Computed values

- H-terminated Si(100)-(2×1) (one H per dimer atom), etch step (*Si)2(*SiH)Si(OCH3) + HF(g) → (*Si)2SiF(OCH3) + *SiH2 (HF breaking the Si-Si dimer bond), cell area 1.18 nm²: HSE06-D3(BJ)//r²SCAN+rVV10 (remark: r2SCAN+rVV10 missed its lab check on barriers) activation barrier (from the adsorbed state) 1.78 eV, transition-state energy (relative to the separated reactants) 1.34 eV, reverse barrier 2.66 eV